1. NiAuPd3Al (#187): PET-OMat-S (machine-learned potential) formation energy from the elements -0.27 eV/atom
2. Au3BiTe4 (#12): DFT (r2SCAN) a-axis length 11.62 Å, length of lattice vector b 8.466 Å, unit-cell parameter c 4.504 Å, density 9.829 g/cc, mean nearest-neighbour distance 2.805 Å, conventional-cell β 91.93 degrees